DFT results

crystal  space group  case  method  remark  Mo 3d XPS chemical shift relative to the defect-free host [eV]  initial-state contribution to the Mo 3d core-level shift relative to the perfect crystal [eV]  final-state contribution to the Mo 3d core-level shift relative to the perfect crystal [eV]
2H-MoS₂  P6₃/mmc  Se_S-Se_S associate, 2H polytype, at the measured lattice, charge 0, atom: Mo with 4 S at 2.40 Å and 2 Se at 2.51 Å, 2.5 Å from the defect  r2SCAN ΔSCF  such values missed their lab check, which had only other elements  -0.15  -0.13  -0.02